DFT results

According to r2SCAN, samarium zinc phosphide (SmZn₃P₃) in P6₃/mmc has a density of 5.29 g/cm³ and an energy above competing phases of -23 meV/atom.

At the PBEsol level, a (11-23) slab of WCo intermetallic in P6₃/mmc (non-spin-polarized) shows a surface energy of 3.75 J/m².